Ag2GeMoN4 in I-4, on the lattice of Na2GeMoN4 by r²SCAN (remark: without LO-TO splitting) -> highest phonon wavenumber at q = 0 (without LO–TO splitting) 927 cm^-1
ordered InAs0.5P0.25Sb0.25 in #82 by HSE06 (remark: without LO-TO splitting) -> highest phonon wavenumber at q = 0 (without LO–TO splitting) 300 cm^-1
ordered CsPbBr1.5Cl1.5 in #8 by r2SCAN+SOC -> average volume per atom 36.5 Å^3/atom
ordered Cd0.4Hg0.4Zn0.2Se in #160 by GGA-PBEsol -> stiffness matrix element C44 14.33 GPa, VRH Poisson's ratio 0.363, v_L (polycrystal) 3.361 km/s, transverse elastic wave velocity in the polycrystal 1.560 km/s, Debye characteristic temperature from elastic data 173.9 K